Simulation summary

- VTiC (R3m, No. 160): PBEsol (remark: without LO-TO splitting) highest phonon wavenumber at q = 0 (without LO–TO splitting) 702 cm⁻¹